| Crystal | Space group | Theory | Computed band gap [eV] |
|---|---|---|---|
| sodium gallium telluride NaGaTe2 | No. 33 | r²SCAN+rVV10 | 2.10 |
| strontium magnesium cadmium arsenide Sr2Mg3CdAs4 | No. 8 | r²SCAN+rVV10 | 1.55 |